Crystal  Space group  System  Functional  Remark  Result
Hf2Pt2SnGe  I-42d  (110) slab  r²SCAN+rVV10  -  surface energy 2.3 J/m2
SrSc4O6  Cmcm  -  r²SCAN  -  net magnetic moment 0.0 μB/atom
Ta2Co5Rh  P4/mmm  H_i center  r²SCAN  -  binding energy of one added H atom 0.34 eV; volume that one added H atom takes up 1.4 Å³; change of the cell's net moment with one H atom added -0.90 μB; net moment lost on adding one H atom 0.90 μB
olivine-type Ca2SiSe4  -  -  r²SCAN  -  volume 28 Å³/atom
L11 NiCu  -  -  r²SCAN  the magnetic order is undecided  largest atomic moment 0.45 μB; magnetisation 0.00 T; size of the spin polarisation at Fermi level 0.00 %; lead of parallel spins over the best other order -3 meV per magnetic atom
Pb3Zr2TiO9  P3m1  neutral v_O center  r²SCAN  -  change of the net moment by a vacancy 0.00 μB
Ca2TeS  R-3m  -  r²SCAN+rVV10  -  formation energy -2.2 eV/atom
Sr3PbSe4  Cmcm  (010) slab  r²SCAN+rVV10  -  ionization energy 4.8 eV
BiCu15MgZn8Ge7S32  P-4  -  r²SCANh  -  formation energy -0.6 eV/atom
Ba2CdIn  Fm-3m  -  r²SCAN  -  shear modulus 14 GPa; Young's modulus 35 GPa
BaSrAs  R-3m  -  vdW-DF-cx  -  barrier to sliding 0.64 meV/Å²; barrier to sliding, at the harder gap if there are two 1.44 meV/Å²
Zr3Si4SbSe  Amm2  -  r²SCAN  -  density 5.84 g/cm³; energy above competing phases 7 meV/atom; cohesive energy 5.37 eV/atom; states at Fermi level 0.20 per eV per atom
Er8AgAl7O24  P-1  NSP calculation  r²SCAN0  -  formation energy -3.5 eV/atom
CaLu2O4  Fd-3m  -  r²SCAN  -  bulk modulus 130 GPa
B2O3  Cmcm  (001) surface  r²SCAN  -  ionization energy 7.5 eV
Mg3ZnO4  I4/mmm  -  DD-r²SCANH with spin-orbit coupling  -  excess of the least direct gap over the band gap by DD-r2SCANH 1.06 eV
TiGeTe4  Cmc2_1  (041) slab  r²SCAN+rVV10  -  surface energy 0.3 J/m2
Zn3MoO6  P-42_1m  -  r²SCAN+rVV10  -  volume 12 Å³/atom
Ni2RuRe3O11F  P-1  -  r²SCAN  -  net magnetic moment 0.0 μB/atom
ZnAlSbTe  Pmn21  -  r²SCAN  -  bulk modulus 52 GPa
CsSc2Sb2  I4/mmm  -  r²SCAN+rVV10  -  bulk modulus 21 GPa
Nb12TlInSi4C6  P-6  -  r²SCAN  -  net magnetic moment 0.0 μB/atom
HgZnCl4  I222  -  HSE06  -  theoretical band gap 3.6 eV
KCuPtS3  P63/mcm  -  r²SCAN  -  bulk modulus 59 GPa